Q: What does HISS give for the (110) surface of CaMg4La5 in P4/mmm (11.1 Å film)?
A: The work function φ is 3.03 eV.

Task: estimate the DFT (r2SCAN) result for AgAsCu₂S₄ in #31.
Answer: energy at which optical absorption first reaches 10 per micrometre 1.280 eV, reflectance at 589 nm 28.16 %, refractive index at 589 nm 3.078, k at 589 nm 0.712, refractive index at 193 nm 2.134 and k at 193 nm 1.250

Task: estimate the DFT-PBEsol result for Cu₈GaGe₂ in #71.
Answer: DOS near E_F (about ±0.4 eV) 0.273 states/eV per atom

Task: estimate the DFT (r2SCAN) result for Sb substituting for Si in TiTa2Si2 in P4/mbm (1 in 12).
Answer: DOS near E_F (about ±0.4 eV) 0.403 states/eV per atom

Q: What does WC give for the (110) facet of CoFe₃Pt₄ in #123 (t_film = 9.5 Å)?
A: The net spin moment is 1.60 Bohr magnetons per atom.

Task: estimate the TM result for substitutional Li on the Hf site (LiHf) in hafnium trisulfide in #11 (sublattice concentration 1/8).
Answer: net spin magnetization integrated over the cell 1 μB and maximum local spin moment 0.174 μB

Q: What does hybrid DFT (HSE06) give for a neutral S monovacancy (VS) (next to 2 Al, 1 Cd and 1 Cu) in AlCdCuS₃ in #8 (36-site supercell, all Δμ = 0 relative to the elemental phases) (remark: doubtful: it includes the strain energy of another functional's geometry)?
A: The formation energy is 3.74 eV.

Task: estimate the DFT (r2SCAN) result for Al₂GaGeLa₂ in #187.
Answer: unit-cell parameter a 4.319 Å, cell parameter along the c axis 8.959 Å, crystallographic density D_x 5.439 g cm⁻³, mean NN distance 2.779 Å and shortest interatomic distance d_min 2.494 Å

Q: What does DFT-PBEsol give for WCoGe2Si2 in P4/mmm?
A: The elastic tensor component C33 is 349.3 GPa, the elastic tensor component C44 is 82.01 GPa and the ν_VRH is 0.266.

Q: What does DFT-PBEsol give for O₅Sc₂V in #82?
A: The DOS near E_F (about ±0.4 eV) is 0.275 states/eV per atom, the spin polarisation in the vicinity of the Fermi level is 89.48 % and the maximum local spin moment is 0.943 μB.

Q: What does MACE-MPA-0 (machine-learned potential) give for Ca2Ir2GaAl in C2/c?
A: The volume per atom is 20.9 Å³/atom.

Task: estimate the r²SCAN+D3(BJ)-ATM result for the (110) facet of BaI₂O₆ in #15 (t_film = 12.3 Å).
Answer: surface energy σ 0.40 J/m^2

Task: estimate the hybrid DFT (HSE06) result for the (100) surface of Cd5S2Se3 in C2 (9.5 Å film).
Answer: mean NN distance 2.467 Å, slab thickness between the outermost nuclei 9.097 Å and shortest interatomic distance d_min 2.337 Å

Q: What does BEEF-vdW give for a sheet of NbSe2Cl2 in P-1 (2 layers)?
A: The computed minimum direct energy gap is 1.197 eV.

Task: estimate the hybrid DFT (HSE06) result for the (112̄0) facet of CsS₂Sc in #194 (t_film = 9.6 Å).
Answer: computed energy gap 2.79 eV

Q: What does vdW-DF-C09 give for substitutional Zr on the Ca site (ZrCa) in BaCa₂PtSr in #10 (sublattice concentration 1/12) (remark: doubtful: it includes the strain energy of another functional's geometry)?
A: The substitutional energy is 1.12 eV.

Task: estimate the hybrid DFT (HSE06) result for Sc substituting for Zn in spinel ZnGa2O4 in Fd-3m (1 in 8).
Answer: computed widest band gap in the vicinity of the Fermi level 4.168 eV and computed E_LUMO − E_HOMO 0.000 eV

Task: estimate the mBEEF result for the (100) facet of H₂Sr₂Te in #139 (t_film = 8.2 Å).
Answer: ionization energy 2.71 eV

Task: estimate the HSEsol+SOC result for the (112̄0) facet of CdHg₂S₅Zn₂ in #160 (t_film = 8.0 Å).
Answer: electron affinity (EA) 4.23 eV

Q: What does PBEsol+U give for substitutional Y on the Sn site (YSn) in ilmenite zinc metastannate (sublattice concentration 1/8)?
A: The net spin magnetization integrated over the cell is 0.998 μB and the maximum local spin moment is 0.083 μB.

Task: estimate the DFT (LDA) result for AgAlAu₁₄ in #123.
Answer: DOS near E_F (about ±0.4 eV) 0.306 states/eV per atom

Task: estimate the hybrid DFT (HSE06) result for Mo2As3 in C2/m.
Answer: DOS near E_F (about ±0.4 eV) 0.291 states/eV per atom

Q: What does SOGGA11 give for substitutional Hg on the Ga site (HgGa) (site 1 of 3) in AlGa₅N₆ in #25 (sublattice concentration 1/20) (remark: doubtful: the moment doesn't fit the electron count, so bands are partly filled on this k-mesh)?
A: The net spin magnetization integrated over the cell is 0.715 μB and the maximum local spin moment is 0.120 μB.

Q: What does DFT (r2SCAN) give for Hg₂Se₃TeZn₂ in #8?
A: The unit-cell parameter a is 7.336 Å, the lattice constant b is 4.240 Å, the cell parameter along the c axis is 14.33 Å, the crystallographic density D_x is 6.780 g cm⁻³, the mean NN distance is 2.566 Å and the average distance d_avg from Te to the 4 nearest atoms is 2.738 Å.